{"formula": "CH2C(C)C(C)CHO adsorbed on Ru(0001)", "xc": "rev-vdW-DF2", "nearest-neighbour C_ads–Ru_surf distance [angstrom]": 1.98, "nearest-neighbour O_ads–Ru_surf distance [angstrom]": 2.12, "longest C-C bond length in the adsorbate [angstrom]": 1.49, "r(C–O) within the adsorbate [angstrom]": 1.33}